Calculations on HT-clinoenstatite MgSiO₃ (-0.75% isotropic strain within the (001) plane) with PBE yield a conduction-band effective mass of 0.43 m₀.